DFT results

compound  symmetry  functional  elastic stiffness constant C$_{11}$ [GPa]  elastic stiffness constant C$_{12}$ [GPa]  elastic stiffness constant C$_{13}$ [GPa]  elastic stiffness constant C$_{33}$ [GPa]  elastic stiffness constant C$_{44}$ [GPa]
Co2 Cu1  I4/mmm  SevenNet-0 (machine-learned potential)  34.40  132.5  95.89  127.8  -71.50